Simulation summary

[r2SCAN] rhombohedral Rh3InSnSe2 (space group R-3m): formation enthalpy = -0.5 eV per atom
[r2SCAN+rVV10, from the optical spectrum] rhombohedral Pd3Tl2S2 (space group R-3m): intraband plasma frequency = 2.93 eV
[r2SCAN] RbBa3Bi4O12 (space group Im-3m): calculated density = 7.79 g/cc, E_compound − E_competing phases = -2 meV/atom, crystal binding energy relative to isolated atoms = 4.33 eV per atom, D(E_F) = 0.11 per eV per atom
[r2SCAN+rVV10] cubic K2LiScH6 (space group Fm-3m): cell volume per atom = 14 Å³/atom
[HSE06] monoclinic RbTl2BSe3 (space group P2_1): calculated direct band gap = 2.50 eV, calculated SOC-corrected band gap = 2.16 eV
[HSE06] tetragonal CsCaP (space group P4/nmm): calculated direct band gap = 2.62 eV
[G0W0 from r2SCAN] trigonal Sn3TeSe5 (space group P31m), start: r²SCAN: minimum direct gap from r²SCAN-based G₀W₀ = 1.38 eV, minimum direct gap minus fundamental gap from G0W0 on top of r2SCAN = 0.27 eV
[r2SCAN] Cs4CuAgP2 (space group C2/m), temperature: 300: largest principal value of the r2SCAN BTE lattice thermal conductivity tensor at room temperature = 0.75 W/(m·K), r2SCAN BTE phonon thermal conductivity κ_ph in the direction of poorest heat conduction at room temperature = 0.57 W/(m·K), κ_L anisotropy (max/min) at room temperature from the r²SCAN phonon BTE = 1.34, r2SCAN-BTE orientationally averaged lattice thermal conductivity at room temperature in the isotopically pure limit = 0.65 W/(m·K), r2SCAN average phonon linewidth-to-frequency ratio at room temperature = 5.1 %, off-diagonal share of κ_lat at room temperature with the r2SCAN meta-GGA = 19 %